amorphous In-Ga-Zn-O (In:Ga:Zn = 1:3:6), 84 O atoms, melt-quench model no. 1, without defects; r²SCAN with semicore states (remark: such values missed their lab check; a learned potential made the glass); absolute oxygen-17 quadrupolar coupling C_Q averaged over all oxygen atoms: 3.63 MHz; average magnitude of C_Q(¹⁷O) for the 34 O atoms bonded to 3 metals: 4.85 MHz; average magnitude of C_Q(¹⁷O) for the 49 O atoms bonded to 4 metals: 2.75 MHz
nickel monoaluminide (Pm-3m), free-standing (100) nanofilm (thickness 0.72 nm), 5 atomic planes, Al termination on each side, ordered F adsorption on the top surface at 6.1 atoms nm⁻²; DFT (r2SCAN); Fermi-level DOS normalized per conductor atom: 0.315 states/(eV atom)
adsorbed MoCl4 on silicon-terminated MoSi2(10-11) (hexagonal polymorph); optB88-vdW//rev-vdW-DF2 (remark: the same calculation in rev-vdW-DF2 missed its lab check; the surface itself rearranges; some starts fell apart, so it may be short-lived); adsorption energy E_ads (negative = bound): -2.44 eV; formation energy referenced to solid Mo and gas-phase HCl and H2: -3.24 eV
a-In-Zn-O (cation ratio In:Zn = 5:1), O atom (bonded to 3 In and 1 Zn; 3.83 Å from the defect) at interstitial H (charge +1; as a hydroxyl; nearest metals In at 2.6 Å, In at 2.7 Å, In at 2.9 Å, In at 3.0 Å and In at 3.2 Å); LAK on r²SCAN geometries (remark: such values missed their lab check; a learned potential made the glass); ¹⁷O NMR quadrupolar coupling parameter C_Q: 2.06 MHz
elementary step BCl3* + * → BCl2* + Cl* on Ru(0001); harmonic transition-state theory on optB88-vdW//rev-vdW-DF2 (remark: the same calculation in rev-vdW-DF2 missed its lab check on barriers); log10 k_fwd (s⁻¹) at 200 °C: 12.4; log10 k_fwd (s⁻¹) at 300 °C: 12.4; log10 k_fwd (s⁻¹) at 400 °C: 12.5; log10 of the reverse reaction rate per site in s⁻¹ at unit coverages and 300 °C: 4.4; log₁₀ of the surface reaction probability per collision from the gas phase at 300 °C: 0.0
bare C54-phase TiSi2(001), C atom (bonded to 3 H and N; one of 2 alike) of intact adsorbed HNMe2, adsorbed at a surface density of 0.64 × 10¹⁴ per cm²; PBEsol ΔSCF on r²SCAN+rVV10 geometries (remark: its lab check passed, but had no case like this; the thin slab distorts; the surface is metastable, as it has a lower form); C 1s core-electron binding energy (CEBE) from EF on a scale anchored to one measured line: 286.35 eV
amorphous In-Ga-Zn-O (In:Ga:Zn = 2:2:1), O atom (bonded to 2 In, 1 Ga and 1 Zn at 1.84 to 2.34 Å), melt-quench model no. 1, without defects; r²SCAN with semicore states (remark: such values missed their lab check; a learned potential made the glass); ¹⁷O NMR quadrupolar coupling parameter C_Q: 3.38 MHz
amorphous Ta2O5 with 4.7 OH/nm², H2 adsorbed on a full inhibitor layer of butylphosphonic acid (bound by BuPO3H2 + OH* → PC4H10O3* + H2O; 4.7 per nm²), 1.27 nm² surface unit cell; r²SCAN+rVV10 (remark: one patch of a glass that a learned potential made; the reference surface relaxed to a lower form; the slab has a lower form); shortest distance from the molecule's H to the surface's O: 2.50 Å; Bader net charge of the adsorbate: 0.00 e
isolated neutral Be–V diatomic system, in the lowest electronic state located; scalar-relativistic r²SCAN; HOMO energy at 1.3 Å: -4.69 eV; HOMO energy at 1.4 Å: -4.24 eV; HOMO energy at 1.5 Å: -3.39 eV; HOMO energy at 1.6 Å: -3.27 eV; HOMO energy at 1.8 Å: -3.09 eV; HOMO energy at 2 Å: -4.04 eV
Ge in place of one Cu atom 1.8 Å below the Cu(100) surface; r²SCAN+rVV10 on rescaled rev-vdW-DF2 geometries (remark: the same calculation in rev-vdW-DF2 missed its lab check on pure metals); E_sub (Ge replacing Cu, solid Ge and Cu as references): 0.12 eV; impurity segregation energy, E(this site) − E(same site type 5.4 Å deep): 0.15 eV
the aqueous oxidation of the Si-Ge bond of Si(GeH3)(OH)2-GeH3 (a cluster model of SiGe) by H2O2 with F⁻, 3 further explicit waters, etchant at 1 mol/L, its parts already together, multistep oxidation; ωB97M-V/SMD//B3LYP-D4 (remark: this method missed its lab check; ωB97M-V's barriers for Ge and SiGe are far above those from measured etch rates); free energy of activation ΔG_act (25 °C, max. rise from reactants or any prior minimum): 51.0 kJ mol⁻¹; per-bond log10 TST rate (rate in s⁻¹) for 1 M preassociated etchant at T = 25 °C: 3.9
perovskite SrHfO3 with 2 Y substituting for Hf and 1 O vacancy per 8 formula units, Pm-symmetry configuration, lowest in energy of those found, stress σ = 0; r²SCAN+rVV10 (remark: not checked against measurements); O contribution to the valence band maximum: 0.88; Y contribution to the valence band maximum: 0.07; Y contribution to the conduction band minimum: 0.48; Sr contribution to the conduction band minimum: 0.25; O contribution to the conduction band minimum: 0.23